DFT-HSE06 gives a Ba_Cs center in PdKCsH4 (#119) (1/4 substitution) (remark: doubtful) a total spin moment m_s of the cell of 0.250 μB and a largest atomic spin magnetic moment of 0.013 μB.
optB86b-vdW gives a neutral Vac_Zr center in WV4Zr (#216) (supercell of 24 atoms) a D(E) averaged from about 0.4 eV below to about 0.4 eV above E_F of 1.364 states/eV per atom.